First-principles data

Task: estimate the EAM (force field) result for FePd (space group P63/mmc).
Answer: lowest optical phonon at the zone centre (negative if imaginary) 57.29 cm⁻¹

Task: estimate the GFN1-xTB (tight binding) result for 3R-MoSe2 ((0001) biaxial strain, ε = -3%) (remark: doubtful: it relaxed to a cell whose proportions differ from the given one's by over 8%).
Answer: lowest optical phonon at the zone centre (negative if imaginary) 136.8 cm⁻¹

Task: estimate the LAK result for hexagonal diamond Si ((10-10) biaxial strain, ε = +1%).
Answer: lowest optical phonon at the zone centre (negative if imaginary) 138.6 cm⁻¹

Task: estimate the MACE-MPA-0 (machine-learned potential) result for Hf2WSiO8 (space group I-4m2).
Answer: lowest optical phonon at the zone centre (negative if imaginary) -40.52 cm⁻¹

Q: What does MACE-MPA-0 (machine-learned potential) give for In3GaAlN5 (space group Cm)?
A: The lowest optical phonon at the zone centre (negative if imaginary) is 83.82 cm⁻¹.

Q: What does PET-OMat-S (machine-learned potential) give for Al4P3As (space group Cm)?
A: The lowest optical phonon at the zone centre (negative if imaginary) is 87.53 cm⁻¹.

Q: What does MEAM (force field) give for Mn3Fe3Ni4 (space group P4/mmm)?
A: The lowest optical phonon at the zone centre (negative if imaginary) is 50.92 cm⁻¹.

Task: estimate the PBE+D3(BJ) result for W2S3Se (space group P3m1) (P = 3 GPa).
Answer: lowest optical phonon at the zone centre (negative if imaginary) 37.16 cm⁻¹, mean electronic relative permittivity 12.77 and long-wavelength refractive index (mean over directions) 3.574

Q: What does PET-OMAD-S (machine-learned potential) give for Ge3Si (space group C2/m)?
A: The lowest optical phonon at the zone centre (negative if imaginary) is 82.11 cm⁻¹.

Q: What does SevenNet-0 (machine-learned potential) give for CrHfC2 (space group R-3m)?
A: The lowest optical phonon at the zone centre (negative if imaginary) is 120.8 cm⁻¹.

Task: estimate the DFT (PBEsol) result for LaLuAl2O6 (space group R32).
Answer: lowest optical phonon at the zone centre (negative if imaginary) -124.4 cm⁻¹, mean electronic relative permittivity 4.369, long-wavelength refractive index (mean over directions) 2.090 and birefringence (extraordinary less ordinary index) -0.043

Task: estimate the MACE-MPA-0 (machine-learned potential) result for PbZrO2Se (space group P4/mmm) (P = 2.5 GPa).
Answer: lowest optical phonon at the zone centre (negative if imaginary) -144.9 cm⁻¹

Task: estimate the DFT-LDA result for a sheet of MgAl2H8.
Answer: lowest optical phonon at the zone centre (negative if imaginary) -273.2 cm⁻¹

Q: What does PBE+D3(BJ) give for TaSSe (space group P3m1) (on the lattice of HfSSe)?
A: The lowest optical phonon at the zone centre (negative if imaginary) is 102.1 cm⁻¹.

Q: What does DFT (PBEsol) give for Pd2Si (space group Fm-3m)?
A: The lowest optical phonon at the zone centre (negative if imaginary) is 193.9 cm⁻¹.

Task: estimate the r2SCAN+D4 result for α-LiAlO2 (remark: doubtful).
Answer: lowest optical phonon at the zone centre (negative if imaginary) 279.7 cm⁻¹